DFT results

| Formula | System | Theory | Remark | Result |
|---|---|---|---|---|
| interfacial Zr in the Mo(110)/Ti-TiN(111) coincidence interface (Ti-terminated TiN) | A = 0.98 nm² per solute, coincidence lattice of 14:13 surface meshes, azimuthal rotation 0.8°, TiN strained by 0.2% and -2.7% | PBEsol | the same calculation in r2SCAN missed its lab check; an idealized interface, with no sites tried inside the TiN | Rice-Wang change in the work of separation per solute atom (negative if embrittling) (solute on the Mo fracture surface) -1.13 eV |
| In at the Σ11 (332)[11̄0] symmetric tilt grain boundary of fcc Cu | 1.20 nm² per solute atom | PBEsol | only its sign in r2SCAN was checked against measurements | Rice-Wang change in the work of separation per solute atom (negative if embrittling) (solute at its most stable site on either fracture surface) -0.61 eV |
| C on an interfacial Si site (coincidence interface, Si-terminated NiSi₂(111) / Ta-terminated WC-type TaN(0001)) | A = 0.88 nm² per solute, coincidence lattice of 7:12 surface meshes, azimuthal rotation 10.9°, TaN strained by -1% and -1% | RPBE | the same calculation in r2SCAN missed its lab check; an idealized interface, with no sites tried inside the TaN; the conductor would break within itself first | Rice-Wang change in the work of separation per solute atom (negative if embrittling) (solute on the NiSi2 fracture surface) 1.72 eV |
| Mn at the Rh(111)/bcc Ta(110) coincidence interface | one solute atom per 0.75 nm², with Ta strained -0.4% and -2.4% to fit a 6:5 surface-cell match at 19.5° rotation | r2SCAN | this method missed its lab check; an idealized interface, with no sites tried inside the Ta; the host has moments that may be an artifact; the conductor would break within itself first | Rice-Wang change in the work of separation per solute atom (negative if embrittling) (solute on the Ta fracture surface) 0.99 eV; change in the work of separation per area (solute on the Ta fracture surface) 0.21 J/m² |